First-principles data

According to r2SCAN meta-GGA, Ag3PtF7 (space group Cm) has a mean Bader charge on silver atoms of 0.81 e, a mean Bader charge on platinum atoms of 1.99 e and a mean Bader charge on fluorine atoms of -0.63 e.
According to r2SCAN meta-GGA, La2Cu2AsO2Te (space group P4mm) has a mean Bader charge on lanthanum atoms of 2.01 e, a mean Bader charge on copper atoms of 0.21 e, a mean Bader charge on arsenic atoms of -0.89 e, a mean Bader charge on oxygen atoms of -1.35 e and a mean Bader charge on tellurium atoms of -0.85 e.